DFT results

According to HSE06, the point defect K(Ga) in beta-Ga2O3 (C2/m) (charge -1, spin 1/2, on the Ga site with 6 O at a mean 2.00 Å, about C1 symmetry, nucleus: O with 3 Ga at 1.85 to 1.97 Å, 2.5 Å from the atom with the most spin) (remark: this charge is never the stable one) has a smallest-magnitude principal value of the ¹⁷O hyperfine tensor of -12.5 MHz, a ¹⁷O HFC principal value A_ii (second largest in magnitude) of -12.8 MHz, a largest-magnitude principal value of the ¹⁷O hyperfine tensor of -75.1 MHz and a core-polarization contribution to the ¹⁷O isotropic hyperfine coupling constant of 17.5 MHz. At the HSE06 level, Ga on Zr's site next to N on O's site in monoclinic ZrO2 (P21/c) (charge -1, spin 1/2, on the O site with 3 Zr at a mean 2.09 Å, about C1 symmetry, nucleus: O with 3 Zr at 2.04 to 2.17 Å, 2.96 Å from the atom with the most spin) (remark: this charge is never the stable one) shows a smallest-magnitude principal value of the ¹⁷O hyperfine tensor of -1.47 MHz, a ¹⁷O HFC principal value A_ii (second largest in magnitude) of -1.75 MHz, a largest-magnitude principal value of the ¹⁷O hyperfine tensor of -12.4 MHz and a core-polarization contribution to the ¹⁷O isotropic hyperfine coupling constant of 2.87 MHz.